At the DFT (PBEsol) level, the band of the skeletal bend at W bonded to five F and O (mixed with the torsion of OH bonded to Si; one mode per cell) at the reacting site after the step O-SiMe3* + WF6 → O-WF5* + SiMe3F (earlier: SiMe3(NMe2) binds at O-H and loses NMe2 as HNMe2) on α-cristobalite SiO2(101) with 4.9 single silanols per nm² (1.6 nm² cell) (remark: such values missed their lab check in r2SCAN+rVV10; the product may have lower forms; less sure, as it couples to atoms that were held) shows a band position (harmonic approximation) of 301 cm⁻¹.